Computed values

Cu<sub>3</sub>Ag<sub>2</sub>Pt [Cm, monoclinic] by DFT-r2SCAN -> electronic DOS in a window of about ±0.4 eV centered on the Fermi energy 0.303 states/eV per atom
In<sub>2</sub>RhY<sub>6</sub> [P-62m, hexagonal], neutral Xe interstitial, 27-atom cell by DFT (LDA) -> electronic DOS in a window of about ±0.4 eV centered on the Fermi energy 1.103 states/eV per atom
AlInMg [P4/nmm, tetragonal], neutral In monovacancy, 54-atom cell by DFT-r2SCAN (remark: doubtful) -> electronic DOS in a window of about ±0.4 eV centered on the Fermi energy 0.441 states/eV per atom
Al<sub>3</sub>CuNi<sub>2</sub> [P2<sub>1</sub>/m, monoclinic], neutral Cu on the Ni site (site 1 of 2), 24-atom cell by WC -> electronic DOS in a window of about ±0.4 eV centered on the Fermi energy 0.276 states/eV per atom
Sn<sub>6</sub>Cu<sub>3</sub>Au<sub>2</sub>Co [P3m1, trigonal], substitutional Ni impurity at the Cu site (next to 1 Co, 1 Cu and 6 Sn), 1 in 9 by HSE12 -> electronic DOS in a window of about ±0.4 eV centered on the Fermi energy 0.314 states/eV per atom
Zr3Fe2Cu2P4 [P-3m1] by SOGGA11 -> electronic DOS in a window of about ±0.4 eV centered on the Fermi energy 0.580 states/eV per atom
YPd2Al [P63/mmc] by DFT-PBEsol -> electronic DOS in a window of about ±0.4 eV centered on the Fermi energy 0.542 states/eV per atom
Mo<sub>2</sub>Ti<sub>2</sub>S<sub>7</sub>Te [P3m1, trigonal], neutral S monovacancy (site 4 of 7), 36-atom cell by r²SCAN+D3(BJ) -> electronic DOS in a window of about ±0.4 eV centered on the Fermi energy 0.376 states/eV per atom, DOS spin polarization near E<sub>F</sub> 20.69 %, maximum local spin moment 0.521 Bohr magnetons
MoNb<sub>4</sub>Ge<sub>3</sub> [I4/mcm, tetragonal] by v2-sregTM -> electronic DOS in a window of about ±0.4 eV centered on the Fermi energy 0.585 states/eV per atom
Nb<sub>4</sub>O<sub>5</sub> [P4<sub>2</sub>/nmc, tetragonal], substitutional Se impurity at the O site (site 1 of 2), 1 in 20 by DFT-HSE06 -> electronic DOS in a window of about ±0.4 eV centered on the Fermi energy 0.181 states/eV per atom
Pd<sub>2</sub>Ti [I4/mmm, tetragonal], substitutional Zr impurity at the Ti site, 1 in 9 by DFT-PBEsol -> electronic DOS in a window of about ±0.4 eV centered on the Fermi energy 0.641 states/eV per atom
YPtPdIn [P63mc], neutral Pt vacancy, 32-atom cell by r²SCAN+SOC -> electronic DOS in a window of about ±0.4 eV centered on the Fermi energy 0.513 states/eV per atom
HfMg<sub>14</sub>Ca [P-6m2, hexagonal], substitutional Sn impurity at the Mg site (next to 2 Ca and 10 Mg), 1 in 28 by r²SCAN+SOC -> electronic DOS in a window of about ±0.4 eV centered on the Fermi energy 0.490 states/eV per atom
SrZrPd2 [P4/mmm] by OFR2 -> electronic DOS in a window of about ±0.4 eV centered on the Fermi energy 0.603 states/eV per atom
Bi<sub>8</sub>Cu<sub>3</sub>La<sub>4</sub> [P-4m2, tetragonal], neutral Cu monovacancy (site 2 of 3), 30-atom cell by N12 -> electronic DOS in a window of about ±0.4 eV centered on the Fermi energy 0.506 states/eV per atom
PtBa<sub>2</sub>As<sub>2</sub> [C2/m, monoclinic], substitutional Si impurity at the As site (3-fold site), 1 in 12 by r²SCAN+SOC -> electronic DOS in a window of about ±0.4 eV centered on the Fermi energy 0.387 states/eV per atom